Calculated properties

| Compound | Case | Method | Remark | γ_surf (mean of both faces) [J m⁻²] | Energy measured from that of the bulk P21/c monoclinic structure [meV per cation] | Absolute value of the vacuum-level discontinuity across the film [eV] |
|---|---|---|---|---|---|---|
| a free-standing (111) film of 8 cation layers cut from non-polar orthorhombic (Pbcn) HfO2 | indexed on a 4.9 × 5.7 × 5.2 Å cell, bare | PBEsol on r²SCAN+rVV10 geometries | not checked against measurements; it may have no barrier to the lower form; only metastable | 1.37 | 390.5 | 0.00 |